Simulation summary

* NaHSe (space group P21/m): PBE0 mean atomic volume 20 A^3/atom